Simulation summary

We ran ωB97M-V/SMD//B3LYP-D4 on Si nitride Si-N bond cleavage by OH⁻ (Si(NH₂)₃-NH₂ cluster, aqueous phase) (with 1 more explicit water and 1 M etchant, adduct-forming associative path) (remark: this method missed its lab check; with so few waters the separated reactants lie too high, so the etchant seems too reactive) and found that its electronic energy of the product complex relative to the isolated reactants is -89.9 kJ mol⁻¹.